{"compound": "3R beta-CuSCN", "method": "hybrid DFT (HSE06)", "calculated bandgap [eV]": 3.53, "expt.": "optical gap = 3.6 eV (β, p-type, absorption edge at 345 nm, diffuse reflectance)"}
{"compound": "Cu2CdGeTe2S2", "space_group": "C2", "method": "hybrid DFT (HSE06)", "calculated bandgap [eV]": 1.10}
{"compound": "Sm(CO3)(OH)", "space_group": "P212121", "method": "hybrid DFT (HSE06)", "remark": "4f levels left out", "calculated bandgap [eV]": 7.38}
{"compound": "Pb4Zr3TiO12", "space_group": "Pm", "method": "hybrid DFT (HSE06)", "calculated bandgap [eV]": 3.92}
{"compound": "ordered Sb2Se2.625S0.375", "space_group": "P-1", "method": "HSE06+D3", "calculated bandgap [eV]": 1.42}
{"compound": "ordered CdTe0.75Se0.25", "space_group": "Pmm2", "method": "DD-r2SCANH with spin-orbit coupling", "calculated bandgap [eV]": 1.46}
{"compound": "ordered PtSe0.5S0.5", "space_group": "P-4m2", "method": "hybrid DFT (HSE06)", "calculated bandgap [eV]": 1.37}
{"compound": "Ag2Ga2TeS3", "space_group": "C2", "method": "DD-RSH-CAM with spin-orbit coupling", "calculated bandgap [eV]": 2.27}
{"compound": "Ga3AlN4", "space_group": "Pm", "method": "DFT (r2SCAN)", "calculated bandgap [eV]": 2.89, "expt.": "Al0.25Ga0.75N (alloy, amorphous): optical gap = 4.1 eV (film, from transmission cutoff near 300 nm, UV-visible transmission)"}
{"compound": "Ge2SiAs3", "space_group": "P-3m1", "method": "r2SCAN+rVV10", "calculated bandgap [eV]": 0.00}
{"compound": "Ag2MgGeTe4", "space_group": "I-42m", "method": "r2SCAN+rVV10", "calculated bandgap [eV]": 0.33}
{"compound": "Ti5Ga2C3", "space_group": "R-3m", "method": "DFT (r2SCAN)", "calculated bandgap [eV]": 0.00}
{"compound": "SrCoRuO5", "space_group": "P21/c", "method": "DFT (r2SCAN)", "calculated bandgap [eV]": 0.36}
{"compound": "Zr2TiO6", "space_group": "P42/mnm", "method": "hybrid DFT (HSE06)", "calculated bandgap [eV]": 4.24}
{"compound": "MgHf3N4", "space_group": "R-3m", "method": "DFT (r2SCAN)", "calculated bandgap [eV]": 0.00}
{"compound": "Sc2RuCd", "space_group": "P4/mmm", "method": "DFT (r2SCAN)", "calculated bandgap [eV]": 0.00}